First-principles data

The reaction WF6 → WF5* + F* (dissociative adsorption) on Mo(110) clean surface (1.12 nm² cell) was studied in rev-vdW-DF2//r²SCAN+rVV10 (remark: not checked against measurements; other bonds change too), where its reaction energy ΔE, separated reactants → product equals -3.38 eV.
Within rev-vdW-DF2, the reaction CNC(CH2)NC* → CH2CNC* + CN* on Co/Si-terminated CoSi(100) (remark: not checked against measurements) is found to have a ΔE of reaction with adsorbates at infinite separation of -0.13 eV.
Within rev-vdW-DF2, the reaction cyclo[CCH(O)CHCHCHCH]* → cyclo[CCCH(O)CHCHCH]* + H* on Ru(10-11) (remark: not checked against measurements) is found to have a ΔE of reaction with adsorbates at infinite separation of -0.05 eV.
the decomposition of adsorbed MoO2(NH2)Cl2 to adsorbed MoO2Cl2 and NH2 over the Mo/N-terminated (001) surface of β-Mo2N was studied in rev-vdW-DF2 (remark: this method puts whole depositions too far uphill), where its ΔE of reaction with adsorbates at infinite separation equals -0.73 eV.